{"compound": "Ir4Rh5", "space_group": "I4/mmm", "system": "(100) surface, 8.1 Å film", "method": "HSE06 hybrid DFT", "calculated band gap [eV]": 0.00}
{"compound": "ordered Hf0.25Zr0.75N(110)", "space_group": "P4/mmm", "system": "6.8 Å film", "method": "HSE06 hybrid DFT", "calculated band gap [eV]": 0.00}
{"compound": "Ba1 Ga2 Ni1(10-10)", "space_group": "R-3m", "system": "6.0 Å film", "method": "HSE06 hybrid DFT", "calculated band gap [eV]": 0.00}
{"compound": "Ba4SrZn5", "space_group": "P4/mmm", "system": "(101) surface, 11.6 Å film", "method": "HSE06 hybrid DFT", "calculated band gap [eV]": 0.00}
{"compound": "Al2 Sc3 Zn4(010)", "space_group": "C2/m", "system": "8.6 Å film", "method": "DFT (PBEsol)", "calculated band gap [eV]": 0.00}
{"compound": "In1 Ni2 Zr2(110)", "space_group": "Cmmm", "system": "7.5 Å film", "method": "r²SCAN+rVV10", "calculated band gap [eV]": 0.00}
{"compound": "As3 B2 In2 P1", "space_group": "P-4m2", "method": "HSE06 hybrid DFT", "calculated band gap [eV]": 0.62}
{"compound": "Al1 Y2 Zn1(110)", "space_group": "P4/mmm", "system": "5.0 Å film", "method": "HSE06 hybrid DFT", "calculated band gap [eV]": 0.00}
{"compound": "Cs1 Hg2 Se3 Te1 Tl1", "space_group": "P1", "method": "HSE06 hybrid DFT", "calculated band gap [eV]": 2.04}
{"compound": "ordered Zr0.25Ti0.75Se3", "space_group": "Cm", "method": "HSE06+D3", "calculated band gap [eV]": 0.78}
{"compound": "CaIr2RhAl4", "space_group": "R-3m", "system": "(10-10) surface, 6.1 Å film", "method": "DFT (PBEsol)", "calculated band gap [eV]": 0.00}
{"compound": "Hf4 Mn7 Ru1 Ta4", "space_group": "P-43m", "method": "r2SCAN meta-GGA", "calculated band gap [eV]": 0.00}
{"compound": "Hf5 In3(110)", "space_group": "P4/mmm", "system": "8.7 Å film", "method": "DFT (PBEsol)", "calculated band gap [eV]": 0.00}
{"compound": "ordered In0.2Ga0.8Sb(100)", "space_group": "Imm2", "system": "8.8 Å film", "method": "HSE06 hybrid DFT", "calculated band gap [eV]": 1.14}
{"compound": "Ge1 S2 Si1 Y4", "space_group": "I-4m2", "method": "HSE06 hybrid DFT", "calculated band gap [eV]": 0.00}
{"compound": "vacancy-ordered double perovskite Rb2PdBr6", "space_group": "Fm-3m", "system": "(110) surface, 10.9 Å film", "method": "HSE06 hybrid DFT", "calculated band gap [eV]": 1.71}
{"compound": "Cd1 Ga1 Hg1 Li1 Te4", "space_group": "I-4", "method": "PBEsol+D3(BJ)", "calculated band gap [eV]": 1.07}
{"compound": "Pb4 S1 Se1 Te2(010)", "space_group": "Cm", "system": "8.8 Å film", "method": "DFT (PBEsol)", "calculated band gap [eV]": 0.86}
{"compound": "Ba1 I1 Te1(010)", "space_group": "Immm", "system": "6.5 Å film", "method": "r2SCAN meta-GGA", "calculated band gap [eV]": 2.23}
{"compound": "Be1 Ge1 Na2 Se4", "space_group": "I-4", "method": "HSE03", "calculated band gap [eV]": 2.84}
{"compound": "Cd1 Hg2 S1 Te2", "space_group": "Imm2", "method": "DFT-LDA", "calculated band gap [eV]": 0.00}
{"compound": "Hf1 Nb1 O8 Ti2(010)", "space_group": "Cmmm", "system": "10.0 Å film", "method": "AM05", "calculated band gap [eV]": 0.00}
{"compound": "Ag2 Ca4 Sr1", "space_group": "P21/m", "method": "r²SCAN+SOC", "calculated band gap [eV]": 0.00}
{"compound": "I2 N2 S1", "space_group": "P21/c", "system": "isolated sheet, 2 layers", "method": "rev-vdW-DF2", "calculated band gap [eV]": 1.44}
{"compound": "ordered Cd0.2Zn0.8Te(100)", "space_group": "I-4", "system": "19.4 Å film", "method": "HSE06 hybrid DFT", "calculated band gap [eV]": 1.91}
{"compound": "Al3 Ru1 Ta2", "space_group": "P63/mmc", "method": "optB88-vdW", "calculated band gap [eV]": 0.00}
{"compound": "La2S3 (lanthanum(III) sulfide)", "space_group": "C2/m", "system": "(010)-oriented surface, 6.3 Å film", "method": "HISS", "calculated band gap [eV]": 3.53, "observed": "bulk La2S3 (phase not stated): band gap 2.8 eV"}
{"compound": "Ca1 Cu2 Ga2 Sc1(11-20)", "space_group": "P-3m1", "system": "4.3 Å film", "method": "vdW-DF", "calculated band gap [eV]": 0.00}
{"compound": "Au2 Ca2 Zn1(100)", "space_group": "P4/mbm", "system": "11.0 Å film", "method": "HSE06 hybrid DFT", "calculated band gap [eV]": 0.00}
{"compound": "Hf1 Se8 V2 Zr1", "space_group": "C2/m", "system": "isolated sheet, 1 layer", "method": "HSE12s", "calculated band gap [eV]": 0.00}
{"compound": "Br4 K2 Sn1(100)", "space_group": "C2/m", "system": "18.6 Å film", "method": "GW (G0W0 from r²SCAN)", "calculated band gap [eV]": 4.32}
{"compound": "Br2 H1 Tl1", "system": "slab model of the (100) surface, about 7 Å thick (on the ordered crystal's own axes), with I for the outermost Br", "method": "HISS+SOC", "calculated band gap [eV]": 3.31}